Crystal	System	Theory	Remark	0 K thermochemical limit for the reaction [eV]
the gas-phase dissociative ionization e⁻ + CH2NHMe → MeN=CH2⁺ + H + 2 e⁻	parent molecule: methylaminomethyl radical	PBE0-D3(BJ)//ωB97X-D3(BJ)	not checked against measurements	10.43
gas-phase dissociative electron attachment e⁻ + GaH3(NCMe) → GaH2(NCMe)⁻ (as loosely held pieces) + H	NCMe: acetonitrile	B2GP-PLYP-D3(BJ)//ωB97X-D3(BJ)	not checked against measurements	2.40